Calculations on the (110) surface plane of LiIn2S4 [Fd-3m] with r²SCAN yield a γ_surf of 0.14 J/m2.
Calculations on the (201) surface plane of Ag3IO6 [C2/m] with r²SCAN yield a γ_surf of 0.51 J/m2.
With r²SCAN, we obtain for the (001) surface plane of LaNiC [P42/mmc] (no spin) a γ_surf of 1.59 J/m2.
With r²SCAN, we obtain for the (123) surface of Nb19Ge5 [Pmmm] a γ_surf of 2.13 J/m2.
With r²SCAN+rVV10, we obtain for the (01-1) surface of SmHgW2O8 [P-1] a γ_surf of 0.80 J/m2.
With GGA-PBEsol, we obtain for the (0001) surface plane of Sc7As4Te3 [R-3m] a γ_surf of 1.02 J/m2.
With r²SCAN, we obtain for the (0001) surface plane of CoNi2Si6 [P-3m1] (no spin) a γ_surf of 1.25 J/m2.
Calculations on the (11-20) surface of Ag2MgTe2 [R-3m] with r²SCAN+rVV10 yield a γ_surf of 0.52 J/m2.
With r²SCAN+rVV10, we obtain for the (10-1) surface plane of ordered SiTe0.5S1.5 [C2] a γ_surf of 0.70 J/m2.
With r²SCAN, we obtain for the (051) surface plane of Zr5Pt2Au3In3Sn2 [Imm2] a γ_surf of 1.53 J/m2.
With r²SCAN, we obtain for the (113) surface plane of Be2Si5N8 [P-42m] (remark: may be polar) a γ_surf of 3.20 J/m2.
With GGA-PBEsol, we obtain for the (10-13) surface plane of ScW2C3 [P63/mmc] a γ_surf of 3.11 J/m2.